[optB88-vdW//rev-vdW-DF2] dissociation of adsorbed CH3C(O)NC into adsorbed CH2C(O)NC and H on Ru(10-15) (remark: the same calculation in rev-vdW-DF2 missed its lab check): energy barrier for the surface reaction from the adsorbed initial state = 0.55 eV
[rev-vdW-DF2] the transition state for diffusion of H into the Si-terminated NiSi2(111) surface, 2.0 H atoms/nm², between its most stable site on the surface and that up to 2.58 Å deep: lower frequency of the two H modes orthogonal to the reaction coordinate in a rigid host = 706 cm^-1, H vibrational frequency (higher of two transverse modes, frozen lattice) = 1396 cm^-1
[LAK on r²SCAN geometries] amorphous In-Ga-Zn oxide (In:Ga:Zn = 4:2:3), O atom (bonded to 2 In and 2 Zn; 2.95 Å from the defect) at an O vacancy (charge 0; the missing O was bonded to 3 In and 1 Zn; nearest metals In at 1.7 Å, In at 2.1 Å, Zn at 2.4 Å, In at 2.7 Å and Zn at 3.1 Å) (remark: such values missed their lab check; a learned potential made the glass; it may ionize in a larger cell): ¹⁷O quadrupole coupling constant (C_Q) = -3.27 MHz
[BEEF-vdW on rescaled rev-vdW-DF2 geometries] Ni in place of one Rh atom 2.2 Å below the Rh(111) surface (remark: the same calculation in rev-vdW-DF2 missed its lab check on pure metals): E_f(Ni_Rh) referenced to solid Rh and FM bulk Ni = 0.15 eV, segregation energy relative to the equivalent site 4.3 Å below the surface (negative if this site is favored) = -0.12 eV
[PBE0-D3(BJ)/SMD//B3LYP-D4] aqueous cleavage of the Si-N bond of Si(SiH3)(NH2)2-NHSiH3 (a cluster model of silicon-rich nitride) by HF with H3O⁺, 3 further explicit waters, etchant at 1 mol/L, its parts already together, associative path (remark: this method missed its lab check; probably overstates the barrier, as another protonated group would leave first; ωB97M-V's Si-N barriers are far below those from measured etch rates): ΔG‡(25 °C, largest rise from reactants or any earlier minimum) = 35.6 kJ/mol, log10 of the Eyring rate constant per bond (s⁻¹) at 25 °C and 1 M preassociated etchant = 6.6
[DD-RSH-CAM] silicon-I, B at an interstitial site (B_i) (remark: a lower state may be missing; the guest may have taken a host atom's site; this method missed its lab check): (1+/1-) transition level above the valence band = 0.92 eV, (1+/1-) transition level below the conduction band = 0.16 eV
[r²SCAN-D4//ωB97X-D3(BJ)] dissociative ionization of gas-phase TiCl(NH2)2 by electron impact to give Ti(NH2)2⁺ + Cl + 2e⁻ (remark: not checked against measurements): 0 K thermochemical threshold energy = 11.48 eV
[r²SCAN+rVV10] ZrO2(-111) (monoclinic, fluorinated surface, 18.0 F/nm²), top Zr atom (originally bonded to already come out onto the surface, 6.4 Å from its site, and has 6 F) carrying 1 OCH3 (the surface has 1 F fewer), in a rebuilt form of the surface, 1.33 nm² cell (remark: includes a rearrangement of the surface; the surface has many rebuilt forms, and lower ones may exist; the surface is metastable, as it has a lower form): Bader charge of the Zr atom = 2.79 e, total Bader charge of the ligands = -0.57 e, Zr atom outward displacement = -2.73 Å, shortest bond distance from the Zr atom to the surface = 2.04 Å, no. of Zr-surface bonds left = 6
[r²SCAN + spin-orbit coupling + Boltzmann transport with a constant mean free path] BaAg2As2 [I4/mmm, No. 139], r2SCAN structure (remark: not checked against measurements): relative resistivity change in a transverse magnetic field (orbital effect, averaged over three axes, B times mean free path of 100 T nm) = 1.9 %, relative resistivity change in a transverse magnetic field (orbital effect, averaged over three axes, B times mean free path of 1000 T nm) = 67 %, longitudinal orbital magnetoresistance Δρ/ρ at Bℓ = 100 T nm, averaged over three axes = 0.40 %, longitudinal orbital magnetoresistance Δρ/ρ at Bℓ = 1000 T nm, averaged over three axes = 7.7 %
[r²SCAN-D4//ωB97X-D3(BJ)] product complex of the gas-phase protolysis Ir(acac)(CO)2 + HI → IrI(CO)2 + Hacac, singlet; Hacac: acetylacetone (enol), acac: acetylacetonate (remark: not checked against measurements): enthalpy at 298 K with respect to the infinitely separated reactants = -61.8 kJ/mol
[r²SCAN-D4//PBE0-D3(BJ)] the gas-phase reaction BiH2(NEt2) → BiH + HNEt2 (remark: not checked against measurements; the products need a change of spin): enthalpy of activation at 298 K (one step) = 118.4 kJ/mol
[harmonic transition-state theory on RPBE//rev-vdW-DF2] the reaction Ti(N(CH3)2)2Cp(NH)* → Ti(HN(CH3)2)(N(CH3)2)CpN* on N/Ti-terminated TiN(100) (remark: a much lower path may exist): log10(k_1/s⁻¹), forward step, T = 200 °C = 10.3, log10(k_1/s⁻¹), forward step, T = 300 °C = 11.1, log10(k_1/s⁻¹), forward step, T = 400 °C = 11.7, common logarithm of the rate constant of the back reaction in s⁻¹ at 300 °C = 13.1
[RPBE//r²SCAN+rVV10] H-Ge(110) surface with each top Ge atom singly terminated, etch step (*Ge)(*GeH)2GeH + H2O(g) + H2O(g) → (*Ge)(*GeH)GeH(OH) + *GeH2 + H2O(g) (H2O breaking the Ge-Ge chain bond, with a second H2O as the proton's relay), 1.36 nm² cell (remark: r2SCAN+rVV10 missed its lab check on barriers): energy barrier from the adsorbed reactants to the transition state = 2.40 eV, transition-state energy relative to the separated reactants = 2.31 eV, backward activation energy E_a,b (adsorbed products as reference) = 0.94 eV
[r²SCAN ΔSCF on r²SCAN+rVV10 geometries] amorphous HfO2 surface at a coverage of 6.7 OH per nm², surface Hf atom (bonded to 6 O, and to Cl of the adsorbate; 3.1 Å below the adsorbate-free surface's top heavy atom) beside the adsorbed product of the step O-H* + HfCl4 → O-HfCl3* + HCl, coverage 0.84 per nm² (remark: its lab check passed, but had no case like this; one small patch, and a learned potential made the glass; its calibration, in a metal, may not carry over; the product may have lower forms; less sure for a transition metal in a compound): E_B(Hf 4f7/2) (adsorbate-free surface E_vac = 0, calibrated to one experimental line) = 21.07 eV
[HSE06 on r²SCAN geometries] amorphous indium gallium oxide with an atomic In:Ga ratio of 2:1, Ga atom (bonded to 4 O; 2.50 Å from the defect) at interstitial H (charge -1; as H on metal; nearest metals In at 1.9 Å, In at 1.9 Å, Ga at 2.5 Å, Ga at 2.6 Å and In at 3.2 Å) (remark: such values missed their lab check; a learned potential made the glass; usually not the lowest form at this charge; includes a lasting rearrangement of the glass): gallium-71 quadrupolar coupling C_Q = 31.8 MHz
[r2SCAN] amorphous indium gallium zinc oxide with an atomic ratio of In:Ga:Zn = 1:3:6, H atom (neighbours Zn at 1.72 Å (which has 3 O), In at 1.83 Å (4 O); nearest O at 2.61 and 2.64 Å; H at 2.01 Å) at an O vacancy holding two H (charge 0; as two H on metals; the missing O was bonded to 1 In, 1 Ga and 1 Zn; nearest metals Ga at 2.2 Å, Zn at 2.2 Å, In at 2.3 Å, Zn at 3.3 Å and Zn at 3.5 Å) (remark: such values missed their lab check, which had only other elements; a learned potential made the glass): quadrupolar coupling C_Q(²H) = 0.044 MHz, electric field gradient asymmetry parameter = 0.88
[ωB97M-V/C-PCM//B3LYP-D4] H3PO4-assisted hydrolysis of the Si–O bond in Si(CH3)(OH)2-OSiH3 (a low-k organosilicate cluster model) in aqueous solution, 3 further explicit waters, etchant at 1 mol/L, associative path (remark: this method missed its lab check; the change with temperature is unreliable): log10 of the per-bond transition state theory rate in s⁻¹ at 80 °C in 1 M etchant = -3.6, log10 of the per-bond transition state theory rate in s⁻¹ at 160 °C in 1 M etchant = -2.3
[B2GP-PLYP-D3(BJ)//ωB97X-D3(BJ)] gas-phase dissociative electron attachment e⁻ + tBuOH → OtBu + H⁻, parent molecule: tert-butanol (remark: not checked against measurements): 0 K thermochemical threshold energy = 3.91 eV
[r²SCAN ΔSCF on r²SCAN+rVV10 geometries] bare anatase-phase TiO2 (001) substrate, surface Ti atom (bonded to 5 O; 0.6 Å below the surface's top heavy atom; one of 9 alike) (remark: the real surface's full reconstruction is left out; the substrate's Ti line converged slowly; less sure, as electrons probably drifted into a level that the hole pulls down; less sure for a transition metal in a compound): binding energy offset of the titanium 2p3/2 photoemission peak from the substrate's own peak = -0.36 eV, Ti 2p3/2 core-level shift from the substrate line (final-state part only) = 0.28 eV
[ωB97M-V//ωB97X-D3(BJ)] the gas-phase dissociation ZnCl(StBu)⁺ → ZnCl⁺ + StBu (remark: not checked against measurements): ΔE_diss(0 K) = 3.46 eV
[r2SCAN] C54 TiSi2(001) / 4 atomic planes of hcp Ru(0001) / C54 TiSi2(001) junction, listed from the bottom up, matched at 1:3:1 surface cells, strained by up to 1.4%, close-packed rows parallel, with a the shortest axis and c the longest (remark: an idealized interface): interlayer spacing (between the lower TiSi2 and the Ru) = 2.06 Å, shortest Si–Ru distance across the interface between the lower TiSi2 and the Ru layer = 2.36 Å, shortest Ti–Ru distance across the interface between the lower TiSi2 and the Ru layer = 2.58 Å
[binary-encounter-Bethe (BEB) theory on Hartree-Fock orbitals with an ωB97M-V threshold] gaseous CuMe2, name: dimethylcopper (remark: not checked against measurements; its ionization threshold is unsure; Hartree-Fock's electronic state may differ from DFT's): electron-impact total ionization cross section (TICS) at 10 eV = 0.150 Å², electron-impact total ionization cross section (TICS) at 12 eV = 0.541 Å², electron-impact total ionization cross section (TICS) at 15 eV = 1.43 Å², electron-impact total ionization cross section (TICS) at 20 eV = 3.48 Å², electron-impact total ionization cross section (TICS) at 30 eV = 6.36 Å², electron-impact total ionization cross section (TICS) at 50 eV = 8.73 Å²
[RPBE] BH3 on bare NiSi(010), Miller indices referred to the Pnma cell with b as the short axis, coverage 0.89 per nm², intact (remark: not checked against measurements; the thin slab distorts; the surface is metastable, as it has a lower form): adsorption energy with respect to 1/2 B2H6(g) = -0.42 eV
[r²SCAN+rVV10] initially bare Cu(100), after adsorbing 1.0 H per nm², reaction 1/2 H2(g) → H(surface), 1.01 nm² cell (remark: this method missed its lab check): mean energy of reaction for building up this coverage from zero = -0.29 eV
[HSE06] V_O defect in the interface region of a-Al2O3 on a-SiO2, 1.7 Å into the amorphous SiO2 from interface 1, at a site bonded to 2 Si (remark: one site in one model; a metastable level; not converged with the cell's size; this method missed its lab check): E(+2/+1) − E_V, with E_V of amorphous Al2O3 = 3.09 eV, E_CBM(a-Al2O3) − ε(+2/+1) = 2.35 eV, E(+2/+1) − E_V, with E_V of amorphous SiO2 = 3.61 eV, E_CBM(a-SiO2) − ε(+2/+1) = 3.87 eV
[HISS] C vacancy near the interface of SiO2 on 4H-SiC(11-20), 2.2 Å into the 4H-SiC from interface 2, at a site bonded to 4 Si, Fermi level at the VBM of 4H-SiC, against graphite (remark: one site in one model; not checked against measurements): formation energy of the defect with charge q = -2 = 9.64 eV
[r²SCAN+rVV10//rev-vdW-DF2] adsorbed layer of chlorine atoms on the N termination of epsilon-TaN(10-11), 1.12 nm² cell (remark: not checked against measurements; the surface itself rearranges; at best metastable in rev-vdW-DF2; a forced packing, past saturation): average formation energy per adsorbed species at 14.3 per square nanometre, relative to Cl2 in the gas phase = -1.54 eV
[ωB97M-V//ωB97X-D3(BJ)] I loss from InFI2⁺ to give InFI⁺ in the gas phase (remark: not checked against measurements): ΔE_diss(0 K) = 0.74 eV
[LAK on r²SCAN geometries] amorphous Ga-Zn oxide (Ga:Zn = 1:5), Zn atom (bonded to 4 O; 3.43 Å from the defect) at interstitial H (charge -1; as H on metal; nearest metals Zn at 1.7 Å, Zn at 2.0 Å, Zn at 2.2 Å, Zn at 3.0 Å and Ga at 3.2 Å) (remark: such values missed their lab check; a learned potential made the glass; usually not the lowest form at this charge): ⁶⁷Zn quadrupolar coupling constant C_Q = 20.3 MHz
[ωB97M-V without VV10//ωB97X-D3(BJ)] gaseous MnI(CO)2, name: dicarbonyliodomanganese: total dipole moment = 4.26 D
[LDA on r²SCAN+rVV10 geometries] free-standing (-111) slab of monoclinic (P21/c) HfO2 with 6 cation layers, bare, doped with 2 Lu for Hf and 1 O vacancy per 44 Å² cell, dopants in the outermost cation layer (remark: not checked against measurements): solution energy (taking up bixbyite Lu2O3 and giving off monoclinic HfO2) = -0.194 eV per Lu, doping-induced change in the vacuum level difference (dopant-side surface minus opposite surface) = -0.86 eV
[HSE06 (partly with r²SCAN force constants) + T-matrix and Boltzmann transport] zinc-blende boron phosphide, In dopant on a B site (InB), neutral, 1e20 defects/cm³ (remark: the same calculation in r2SCAN missed its lab check; from a small supercell, whose images affect the defect strongly): κ_L at 200 K = 206 W/(m·K), κ_L at 400 K = 118 W/(m·K), κ_L at 600 K = 89.7 W/(m·K)